Simulation summary

formula	space group	case	theory	remark	result
La2Zr2O5Se2	I4/mmm	-	r²SCAN+SOC	-	thermoelectric power of the undoped crystal parallel to the a axis at 900 K -126 μV/K; intrinsic c-axis thermopower at 900 K 1356 μV/K
CdTe(110) covered by CuS(0001)	-	-	r²SCAN+rVV10	-	minimum interfacial distance 2.63 Å; interface dipole Δ 0.62 eV
TaFeB4	P6/mmm	-	DFT-r2SCAN	-	fractional change in magnetic moment per fractional change in volume 1.94
CoNi4Pt3	C2/m	-	r²SCAN+SOC	-	m_orb(Co) for M ∥ [−0.78 0 1] 0.088 μB; m_orb(Co) for M ∥ [0.12 0 1] 0.083 μB
Cu3Au(111) on TiO2(110) (rutile structure)	-	-	r²SCAN+rVV10	this method failed a lab check: a work of adhesion's change between two substrates	work of interfacial separation per unit area 0.75 J/m2; work of adhesion Wad (at most 2γ_metal) 0.75 J/m2; contact angle θ 123 °
Tl3MgHg2F9	P-3m1	-	DFT-r2SCAN	-	absolute value of the nuclear quadrupole coupling constant of mercury 15.9 MHz; highest Hg NQR frequency 7.94 MHz
Ni2IrGa3	P4/mmm	-	DFT-r2SCAN	-	Vzz at the Ir nucleus 4.66 ×10²¹ V/m²; EFG asymmetry (Ir) 0.00
Sc2Ni3IrSi4	P-4m2	-	DFT-r2SCAN	-	absolute value of the nuclear quadrupole coupling constant of iridium 106 MHz; highest Ir NQR frequency 52.9 MHz
Nb2MoO8	P1	native O interstitial (O_i)	r²SCAN with HSE06 band edges	-	E_ZPL (hole capture, initial charge 0) 1.98 eV
a-Be2Nb2O7 on top of Si	-	-	DFT-r2SCAN	a learned potential made the glass; this method failed its lab check	ρ (insulator) 3.436 g/cm^3; ε_inf (insulator) 3.436
Na3WO4Cl	P4/nmm	at 300 K	DFT-r2SCAN	-	percentage contribution of four-phonon processes to the scattering of heat-carrying phonons 19; coherence contribution to lattice thermal conductivity in percent 23
LaAuGe2	Cmcm	-	DFT-r2SCAN	-	Vzz at the Au nucleus -4.13 ×10²¹ V/m²; EFG asymmetry (Au) 0.65
SbTe	P-3m1	holes	r²SCAN+SOC	The undoped crystal's own electrons and holes change the coefficient by 10 μV/K or more up to 10¹⁹ per cm³ at 300 K, up to 10²⁰ at 600 K and up to 10²⁰ at 900 K, and the second set's often at heavier doping and lower temperature too. Those values hang on the overlap, and on giving electrons and holes the same relaxation time. r2SCAN can close a real gap. HSE06 gives these bands no gap	Seebeck coefficient S at T = 300 K and doping concentration 1e+21 cm⁻³ 9 μV/K
Eu6OsO12	R-3	Os-189 Mossbauer data	DFT-r2SCAN	-	quadrupolar coupling constant at the Os nucleus -3.09 mm/s; Vzz at the Os nucleus -4.34 ×10²¹ V/m²; EFG asymmetry (Os) 0.00
ScZrCo2Al	Imm2	-	DFT-r2SCAN	-	average spin moment per Co atom including induced moments 0.41 μB
MoSe2 monolayer supported on Mg(10-10)	-	-	r²SCAN+rVV10	-	ΔE_vac on adding the sheet 0.674 eV